Within r2SCAN, an In atom (bonded to 6 O; 2.72 Å from the defect) at interstitial H (charge +1; as a hydroxyl; nearest metals Ga at 2.4 Å, In at 2.7 Å, Ga at 2.8 Å, Zn at 2.9 Å and Ga at 2.9 Å) in amorphous InGaZnO4 of low density (5.53 g/cm³) (remark: such values missed their lab check, which had only other elements; a learned potential made the glass; the sign means little, as η is near 1) is found to have a ¹¹⁵In quadrupole coupling C_Q (eQV_zz/h) of 134 MHz and a η (EFG) of 0.93.